Calculated properties

When HgTiMoO₆ (space group P3, trigonal) is calculated with r²SCAN shifted to the HSE06 gap, the no(589 nm) is 2.58 and the c-axis refractive index at 589 nm is 2.35. When BaGeV₂O₈ (space group C2/m, monoclinic) is calculated with r²SCAN shifted to the HSE06 gap, the refractive index at 589 nm in a direction 5° from the a axis is 1.95, the nb(589 nm) is 1.97 and the index of refraction at 589 nm almost perpendicular to the ab-plane is 2.03. We ran r²SCAN+rVV10 shifted to the HSE06 gap on C₃₀H₂₂Co₂N₄O₁₀ (space group P1̄, triclinic) and found that its refractive index at 589 nm in a direction 43° from the a axis is 1.59, its n (λ = 589 nm, E at 43° to b) is 1.94 and its principal refractive index at 589 nm (axis inclined 40° to c) is 2.10. We ran r²SCAN+U shifted to the HSE06 gap on BaMn₂O₄ (space group P2₁/m, monoclinic) and found that its nb(589 nm) is 1.93, its refractive index n for 589 nm light polarised normal to (001) is 2.12 and its refractive index along the a axis at 589 nm is 2.21.